Within PET-OMat-S (machine-learned potential), tetragonal intermetallic U4Ir4TlIn [P4/m] is found to have a transverse sound velocity vt of the polycrystalline aggregate of 1.619 km/s and an elastic Debye temperature θD of 196.7 K.
Within r²SCAN, orthorhombic intermetallic LaPt2Au2 [Immm] is found to have a transverse sound velocity vt of the polycrystalline aggregate of 1.076 km/s and an elastic Debye temperature θD of 133.2 K.
Within MACE-MPA-0+D3(BJ) (machine-learned potential), La6BiSbO6 [Cm] is found to have a transverse sound velocity vt of the polycrystalline aggregate of 2.147 km/s and an elastic Debye temperature θD of 256.7 K.
Within r²SCAN, Al4NP3 [R3m] is found to have a transverse sound velocity vt of the polycrystalline aggregate of 4.389 km/s and an elastic Debye temperature θD of 558.2 K.
Within r²SCAN, monoclinic MgBeSi2As2P2 [C2] is found to have a transverse sound velocity vt of the polycrystalline aggregate of 3.897 km/s and an elastic Debye temperature θD of 475.7 K.
hexagonal intermetallic EuHg3 [P6_3/mmc] was studied in r²SCAN (remark: not the ground state), where its transverse sound velocity vt of the polycrystalline aggregate equals 0.929 km/s and its elastic Debye temperature θD equals 105.6 K.
Within MACE-MPA-0 (machine-learned potential), V2Ni10AsP [I4/mmm] is found to have a transverse sound velocity vt of the polycrystalline aggregate of 3.106 km/s and an elastic Debye temperature θD of 453.1 K.
Mn4Al3GaGe4 [I4mm] was studied in PET-OMat-S (machine-learned potential), where its transverse sound velocity vt of the polycrystalline aggregate equals 3.054 km/s and its elastic Debye temperature θD equals 411.9 K.
Within EAM (force field), orthorhombic intermetallic W2PdPt5 [C222] is found to have a transverse sound velocity vt of the polycrystalline aggregate of 1.314 km/s and an elastic Debye temperature θD of 176.9 K.
tetragonal Ca4Ru4BC3 [I4mm] was studied in PET-MAD-S 1.6 (machine-learned potential), where its transverse sound velocity vt of the polycrystalline aggregate equals 2.969 km/s and its elastic Debye temperature θD equals 365.8 K.
Within GGA-PBEsol, orthorhombic InGaBSb3 [Imm2] is found to have a transverse sound velocity vt of the polycrystalline aggregate of 2.206 km/s and an elastic Debye temperature θD of 246.0 K.
Within PET-OMat-S (machine-learned potential), triclinic intermetallic PtCu4Ni2 [P-1] is found to have a transverse sound velocity vt of the polycrystalline aggregate of 2.352 km/s and an elastic Debye temperature θD of 342.7 K.